First-principles data

Formula  Symmetry  Case  Functional  Remark  Result
cyclo[CH(SiCl)CHCHCHCH]* → Cp(ads) + SiCl* on the Si-terminated (110) surface of Mo3Si  -  -  harmonic transition-state theory on r2SCAN+rVV10//rev-vdW-DF2  the same calculation in rev-vdW-DF2 missed its lab check on barriers; the barrier may be far too high, as the path may not begin at the reactant's lowest pose  log10 k_fwd (s⁻¹) at 200 °C 4.8; log10 k_fwd (s⁻¹) at 300 °C 6.4; log10 k_fwd (s⁻¹) at 400 °C 7.6; base-10 logarithm of the per-site reverse rate constant in s⁻¹ at 300 °C and unit coverages 6.1
polar orthorhombic (Pca21) HfO2 with Ca on 3.12% of the cation sites and compensating vacancies on 1.56% of the O sites  -  (111) film at +3% biaxial strain, one quasi-random Hf31CaO63 cell  r2SCAN+rVV10  not checked against measurements  lattice constant a 5.303 Å; unit-cell parameter b 5.086 Å; unit-cell edge c 5.108 Å
gas-phase reaction GaH2(SiMe3) → GaH + SiHMe3  -  -  CCSD(T)//PBE0-D3(BJ)  not checked against measurements  one-step enthalpy of the transition state relative to the reactants at 298 K 133.4 kJ mol⁻¹
N on O's site in amorphous In-Zn oxide (In:Zn = 2:1)  -  at an O site originally bonded to In at 2.05 Å, In at 2.11 Å, In at 2.13 Å  DD-PBE0  a learned potential made the glass; not checked against measurements, and a related check on crystals missed; a single hole may be bound too weakly; one site in one model  E_CBM - E(+1/0) 0.94 eV; E_CBM - E(0/-1) 0.62 eV; E(+1/0) - E_VBM 1.68 eV; E(0/-1) - E_VBM 2.00 eV
amorphous InGaZnO_x (In/Ga/Zn molar ratio 2/3/1)  -  Ga atom (bonded to 5 O; 2.63 Å from the defect) at an O vacancy (charge +2; the missing O was bonded to 1 In and 2 Ga; nearest metals In at 2.1 Å, Ga at 2.3 Å, Ga at 2.5 Å, Ga at 2.6 Å and Ga at 3.5 Å)  DFT-r2SCAN  not checked against measurements; a learned potential made the glass; without the cell's charged background, about 0.2 eV higher per unit of positive charge; with the core hole its sign may differ  Ga 1s binding energy shift in the initial-state approximation, relative to the Ga mean in the pristine film -0.21 eV; change in the atom's initial-state Ga 1s binding energy on introducing the defect -0.23 eV
SiO2(101) (α-cristobalite, single SiOH: 4.9 nm⁻²)  -  C atom (in C8H21HfN2O; bonded to 2 H, N and C; one of 4 alike) of the adsorbed product of the step O-Hf(NEt2)3* + H2O → O-Hf(NEt2)2(OH)* + HNEt2 (earlier: Hf(NEt2)4 binds at O-H and loses NEt2 as HNEt2), adsorbate coverage of 0.61 per nm²  r2SCAN ΔSCF on r2SCAN+rVV10 geometries  not checked against measurements; the product may have lower forms  core-level C 1s binding-energy shift (relative to C bonded to 2 H, N and C in gaseous Hf(NEt2)4) -0.06 eV; initial-state part of the C 1s shift (relative to C bonded to 2 H, N and C in gaseous Hf(NEt2)4) 0.39 eV; final-state (screening) part of the C 1s shift (relative to C bonded to 2 H, N and C in gaseous Hf(NEt2)4) -0.45 eV
the gas-phase ion-pair formation e⁻ + CoFCl2 → CoCl2⁺ + F⁻ + e⁻  -  -  r2SCAN-D4//ωB97X-D3(BJ)  not checked against measurements  reaction threshold energy from thermochemistry at 0 K 10.16 eV
the gas-phase dissociative ionization e⁻ + CF2=CFCH=CH2 → CF2CFCHCH⁺ (rearranged) + H + 2 e⁻  -  parent molecule: 1,1,2-trifluoro-1,3-butadiene  r2SCAN-D4//ωB97X-D3(BJ)  -  reaction threshold energy from thermochemistry at 0 K 11.74 eV
gaseous Ru(EtCp)Me(CO)  -  name: carbonyl(ethylcyclopentadienyl)(methyl)ruthenium  r2SCAN-D4//ωB97X-D3(BJ)  not checked against measurements  vertical ionization potential 7.41 eV; adiabatic ionization energy 7.02 eV; electron affinity (vertical) 0.90 eV; adiabatic electron affinity EA_ad 1.37 eV; negative-ion vertical detachment energy 1.68 eV
homoepitaxial Ru cluster of 4 atoms on Ru(0001)  -  lowest-lying isomer found, unreacted with the support  DFT-PBEsol  the same calculation in r2SCAN+rVV10 missed its lab check; a larger cell may hold a lower, longer shape  per-atom dissociation energy of the supported cluster into isolated adatoms 0.46 eV; energy cost of splitting off one atom as an isolated adatom 0.62 eV; excess energy per atom relative to the bulk metal 1.06 eV; energy released per atom on forming the adsorbed cluster from free gas-phase atoms (positive if exothermic) 6.71 eV; fragmentation energy, N → 2 + 2 atoms, both fragments adsorbed 1.18 eV
non-crystalline InGaZnO4  -  O atom (bonded to 2 In and 2 Zn at 1.94 to 2.17 Å), defect-free, melt-quenched sample 1  LAK on r2SCAN geometries  such values missed their lab check; a learned potential made the glass  ¹⁷O quadrupole coupling constant (C_Q) 1.62 MHz
amorphous Al2O3 with 7.2 OH per nm²  -  reaction OH* + phenol → OPh* + H2O, 1.11 nm² cell, gas at 10 Pa  transition-state theory on HSE06-D3(BJ)//r2SCAN+rVV10  r2SCAN+rVV10 missed its lab check on sticking probabilities; includes a surface proton's move; one patch of a glass that a learned potential made; the slab has a lower form  Arrhenius activation energy of the reaction from the adsorbed state at 250 °C 0.90 eV; log10[k(250 °C)/s⁻¹] for the adsorbed precursor state reacting 4.0
amorphous gallium-zinc oxide (1:2 Ga:Zn)  -  Ga atom (bonded to 4 O; 3.24 Å from the defect) at an O vacancy holding one H (charge -1; as H on metal; the missing O was bonded to 2 Ga and 1 Zn; nearest metals Zn at 1.6 Å, Ga at 1.8 Å, Zn at 3.0 Å, Ga at 3.2 Å and Zn at 3.3 Å)  HSE06 on r2SCAN geometries  such values missed their lab check; a learned potential made the glass; metals trap two of the electrons, and in HSE06 such forms are almost never as stable as charge +1  ⁷¹Ga quadrupolar coupling constant C_Q 24.5 MHz
gaseous SiOCl(OH)⁺  -  doublet, cation of: chloro(hydroxo)oxosilicon  ωB97X-D3(BJ)  -  Hirshfeld spin density on Cl 0.03; OH ligand Hirshfeld spin population 0.02
NH4⁺-assisted cleavage by F⁻ of the Si–O bond in a Si(OSiH3)F2-OSiH3 cluster representing SiO2 in water  -  reactants plus 3 explicit H2O, preformed etchant complex conc. 1 M, associative mechanism  r2SCAN-D4/SMD//B3LYP-D4  this method missed its lab check  G_rel of the 4th intermediate (adduct, 25 °C, separated reactants as reference) 27.5 kJ mol⁻¹; Gibbs free energy change from the separated reactants to the product complex at 25 °C -0.7 kJ mol⁻¹
MgO  Fm-3m  interstitial H next to interstitial H, charge 0, C3v symmetry, atom: one of the defect's two H, with 1 H and 4 Mg as neighbours  DFT-r2SCAN  the structure may be metastable in r2SCAN; the structure changed as it relaxed  single-atom spring constant k_max along the stiffest direction with all other atoms clamped 31.2 eV/Å²; intermediate principal value of the onsite force-constant tensor Φii (all other atoms clamped) 5.63 eV/Å²; self-force constant along the softest principal axis with the rest of the lattice frozen 5.54 eV/Å²; H − D isotopic difference in harmonic zero-point vibrational energy (ZPVE) 89 meV
fragmentation of adsorbed CH2NCH into CH2N and CH adspecies on Si-terminated t-WSi2(112)  -  -  harmonic transition-state theory on optB88-vdW//rev-vdW-DF2  the same calculation in rev-vdW-DF2 missed its lab check on barriers; the surface itself rearranges; the barrier may be too low, as DFT didn't follow the whole path  base-10 logarithm of the per-site reverse rate constant in s⁻¹ at 300 °C and unit coverages -5.8
CH2OH adsorbed on Cu(111)  -  -  rev-vdW-DF2  -  net charge of the adsorbed species by Bader analysis -0.26 e; ΔΦ (after minus before adsorption) at one adsorbate per 0.9 nm² -0.45 eV; ω_max of the adsorbate (harmonic) 3567 cm^-1
one Al atom on free-standing pristine monolayer 1H-MoTe2  -  -  r2SCAN+rVV10  not checked against measurements; a trap on the path costs more to leave  ΔE‡ for passage through the sheet, relative to the landing site 1.46 eV
reaction Ru(tmm)(CO)3* → Ru(CH2C(CH)CH2)(CO)3* + H* on Al-terminated RuAl(100)  -  tmm: trimethylenemethane  harmonic transition-state theory on rev-vdW-DF2  this method missed its lab check on barriers  log10 k_fwd (s⁻¹) at 200 °C 0.9; log10 k_fwd (s⁻¹) at 300 °C 3.0; log10 k_fwd (s⁻¹) at 400 °C 4.5; base-10 logarithm of the per-site reverse rate constant in s⁻¹ at 300 °C and unit coverages -9.4; log10 of the reaction probability per gas-surface collision at 300 °C -1.6
the aqueous equilibrium [In(H2O)6]³⁺ + C3H6NO3⁻ ⇌ [In(C3H6NO3)(H2O)4]²⁺ + 2 H2O  -  ligand, in any protonation state: L-serinate  ωB97M-V/SMD//B3LYP-D4 with 12 explicit outer waters  this method missed its lab check; the method's mean absolute error on like measurements is 1.8 log units  log stability constant (log₁₀ K) at 25 °C 11.1; standard Gibbs free energy of reaction at 25 °C -63.4 kJ mol⁻¹
Zn/Ta co-substituted wurtzite AlN with cation-site fractions of 4.17% Zn and 2.08% Ta  -  zero external stress, single Al45Zn2TaN48 SQS cell, concerted ferroelectric switching via layered hexagonal geometry  r2SCAN+rVV10  -  mean anion travel with respect to the cation sublattice 1.178 Å; path-averaged Z* per anion -2.97 e
C54 TiSi2(001) roughened by 0.75 monolayer of its own atoms on random lattice sites  -  mean of 2 samples, 157 Å² surface cell, with a the shortest axis and c the longest  r2SCAN + Boltzmann transport  this method missed its lab check on pure metals; the bare face reconstructs in this cell  fraction of drift momentum lost in surface scattering, 1 - p (0 if specular) 0.804; excess resistivity × film thickness per surface, thick-film limit, mean over current directions 13.20 μΩ cm nm; thickness-normalized surface resistivity contribution, Δρ·t per surface, thick film, [100] current direction 15.01 μΩ cm nm; thickness-normalized surface resistivity contribution, Δρ·t per surface, thick film, [010] current direction 11.38 μΩ cm nm
Al  Fm-3m  Bi on Al's site at the intrinsic stacking fault on (111)  r2SCAN (VASP)  -  ΔV_rel at a site remote from the fault plane 18.9 Å^3